crystal  symmetry  case  method  remark  result
monoclinic CoTeBr  Cm, monoclinic  neutral point defect Va_Br, supercell of 36 atoms  DFT-HSE06  doubtful: the run may have ended in a false, metastable or unconverged electronic or spin state  calculated widest gap near the Fermi level 0.781 eV; calculated gap between filled and empty levels 0.781 eV; largest spin moment on one atom 0.988 μB
trigonal ordered Hf0.75Zr0.25S1.25Se0.75  P3m1, trigonal  -  r²SCAN+D3(BJ)  -  lattice constant a 3.682 Å; lattice constant c 23.99 Å
tetragonal zirconium lead oxide ZrPbO4  I41md, tetragonal  -  MACE-MPA-0+D3(BJ) (machine-learned potential)  -  volume 13.8 Å³/atom
hexagonal intermetallic AgGa3Al  P63mc, hexagonal  neutral point defect Ga_Ag, pure-element reservoirs, 40-atom supercell  rev-vdW-DF2  doubtful: it includes the strain energy of another functional's geometry  defect formation energy 0.28 eV
orthorhombic yttrium scandium indium nitride YSc2InN4  Imma, orthorhombic  (1 1 0) slab, 6.9 Å thick film  DFT-PBEsol  -  ionization energy 3.81 eV
tetragonal SrCu2SiS4  I-42m, tetragonal  -  PET-OMat-S (machine-learned potential)  -  bulk modulus 57 GPa
tetragonal intermetallic CaLa5  P4/mmm, tetragonal  -  DFT-r2SCAN  -  volume 38.1 Å³/atom
hexagonal V4AuC2S  P-6m2, hexagonal  -  SevenNet-0 (machine-learned potential)  -  shear modulus (Hill average) 59.64 GPa; Young's modulus (Hill average) 162.2 GPa; elastic constant C11 241.5 GPa; elastic constant C12 141.9 GPa; elastic constant C13 168.8 GPa; elastic constant C33 341.5 GPa
tetragonal intermetallic WIr8  I4/mmm, tetragonal  (0 0 1) slab, 7.7 Å thick film  r²SCAN+SOC  -  density of states within about 0.2 eV of the Fermi level 1.139 states/eV per atom
trigonal intermetallic MgIr2Sn2  P-3m1, trigonal  (11-20) slab, 8.9 Å thick film  DFT-r2SCAN  -  work function 4.37 eV
cubic intermetallic TiRuRhIn  F-43m, cubic  -  DFT-r2SCAN  -  lattice constant a 6.264 Å; density 9.909 g/cm³; mean distance to the nearest neighbour 2.712 Å; shortest distance between two atoms 2.712 Å
monoclinic cobalt nickel silicide Co5Ni3Si4  Pm, monoclinic  neutral point defect Va_Ni (site 2 of 3), pure-element reservoirs, 24-atom supercell  DFT (LDA)  doubtful: it includes the strain energy of another functional's geometry  defect formation energy 1.44 eV
rhombohedral intermetallic Sc4Rh2NiGa  R-3m, rhombohedral  point defect Hf_Sc (next to 1 Ga, 3 Ni, 4 Rh and 6 Sc), 1/16 substitution  DFT-HSE06  -  density of states within about 0.4 eV of the Fermi level 0.435 states/eV per atom
monoclinic Y3Sc3AsS5  Cm, monoclinic  -  r²SCAN+SOC  -  density of states within about 0.4 eV of the Fermi level 0.460 states/eV per atom; energy of mixing from Sc6AsS5 and Y6AsS5 in the C2/m structure 22.01 meV/atom
trigonal intermetallic PtCu2Al2  P3m1, trigonal  neutral point defect Va_Al (8-fold site), pure-element reservoirs, 30-atom supercell  PET-OMat-S (machine-learned potential)  -  defect formation energy 1.83 eV
cubic calcium yttrium selenide CaY6Se8  Fm-3m, cubic  neutral point defect Va_Ca, supercell of 60 atoms  r²SCAN+SOC  doubtful  density of states within about 0.4 eV of the Fermi level 0.369 states/eV per atom
tetragonal titanium platinum indium antimonide Ti2Pt2InSb  I-42d, tetragonal  -  DFT-HSE06  -  onset of strong absorption (10 per μm) 2.014 eV; reflectance at 589 nm 51.13 %; refractive index at 589 nm 5.897; extinction coefficient at 589 nm 0.832; refractive index at 193 nm 1.974; extinction coefficient at 193 nm 2.466
orthorhombic ordered AlP0.5As0.5  Pca21, orthorhombic  (1 0 0) slab, 3.4 Å thick film  sX-LDA  -  calculated smallest direct gap 2.551 eV
IrCo  P-3m1  (10-10) surface, 9.2 Å film  DFT (LDA)  -  net moment 0.82 μB/atom
triclinic ordered Sn1.25Ge0.25Si1.5N4  P1, triclinic  -  DFT-r2SCAN  -  volume 13.0 Å³/atom
tetragonal intermetallic MnCoPt6  P4/mmm, tetragonal  neutral point defect Va_Co, pure-element reservoirs, 32-atom supercell  DFT-r2SCAN  not the ground state  defect formation energy 1.07 eV
monoclinic palladium copper telluride PdCuTe4  P2/m, monoclinic  neutral point defect H_i, pure-element reservoirs, 24-atom supercell  optB88-vdW  doubtful: it includes the strain energy of another functional's geometry  defect formation energy 0.72 eV
tetragonal intermetallic Mn2CoNi  I-4m2, tetragonal  -  DFT-PBEsol  doubtful  density of states within about 0.4 eV of the Fermi level 1.061 states/eV per atom; spin polarisation near the Fermi level -14.31 %; largest spin moment on one atom 2.381 μB
monoclinic ordered In0.5Ga0.375Al0.125Sb  Pm, monoclinic  neutral point defect Va_Sb (site 2 of 8), pure-element reservoirs, 32-atom supercell  rSCAN  doubtful: it includes the strain energy of another functional's geometry  defect formation energy 2.47 eV
L12 AuCu3  Pm-3m  -  MS1  -  density of states within about 0.4 eV of the Fermi level 0.284 states/eV per atom
monoclinic magnesium lead bromide MgPbBr4  P2/m, monoclinic  -  MACE-MPA-0+D3(BJ) (machine-learned potential)  -  lowest optical phonon at the zone centre (negative if imaginary) 43.11 cm⁻¹
marcasite-type CoSe2  -  (0 1 0) slab, 8.6 Å thick film  DFT-r2SCAN  -  surface energy 0.45 J/m2
YNi4Sb2  P42/mnm  (100) surface, 11.1 Å film  DFT-PBEsol  -  work function 4.04 eV
tetragonal lithium uranium oxide Li4UO5  I4/m, tetragonal  (1 1 0) slab, 4.7 Å thick film  DFT-HSE06  -  electron affinity 2.09 eV
orthorhombic intermetallic TiW3  Immm, orthorhombic  -  DFT-r2SCAN  -  density of states within about 0.2 eV of the Fermi level 0.721 states/eV per atom; mean Fermi velocity 4.495 10⁵ m/s
monoclinic intermetallic TaNb2W3Al2  C2, monoclinic  -  SCAN  -  calculated band gap 0.00 eV
rhombohedral intermetallic Zr2V3Cr  R-3m, rhombohedral  point defect Na_Zr, 1/8 substitution  r²SCAN+SOC  -  density of states within about 0.4 eV of the Fermi level 1.312 states/eV per atom